the reaction Ru(PF2)2(PF3)* → Ru(PF2)(PF3)* + PF2* on Ru(0001) was studied in rev-vdW-DF2, where its transition-state Ru–P bond length for the bond being broken equals 3.10 Å, its magnitude of the TS imaginary frequency with the slab atoms held fixed equals 59 cm-1, its q_ads(TS), net Bader charge equals -0.37 e and its ΔZPE‡ (forward) equals -0.01 eV.